Hf₄NbN₄ (hafnium niobium nitride) (I4/m, No. 87), at p = 5 GPa
functional: GGA-PBEsol
average volume per atom: 12.1 Å3/atom

Ti-Nb-Sn compound Ti₂NbSn (Cmcm, No. 63)
functional: MACE-MPA-0 (machine-learned potential)
lowest zone-center optical phonon frequency (negative if imaginary): 84.13 cm^-1

MgCd₃Zn₂Se₆ (magnesium cadmium zinc selenide) (Cm, No. 8)
functional: GGA-PBEsol
harmonic mean of the directional hole effective masses: 0.253 m_0

C6H2B2Cl2O4 (P-1), at 6 GPa
functional: r2SCAN+D3(BJ)
conduction-band effective mass: 1.19 m_0

2H-NbSe2 (P63/mmc)
functional: vdW-DF3-opt2
Poisson's ratio (Voigt–Reuss–Hill average): 0.305

RuIrO₄ (ruthenium iridium oxide) (Pmn2₁, No. 31), biaxially strained by +1.2% in the (001) plane
functional: MS1
average volume per atom: 10.7 Å3/atom

PtPdHgIn (Pmmm)
functional: optPBE-vdW
calculated electronic band gap: 0.00 eV

ordered HfSSe₀.₅Te₀.₅ (Cm, No. 8), at p = 1 GPa
functional: rev-vdW-DF2
average volume per atom: 24.3 Å3/atom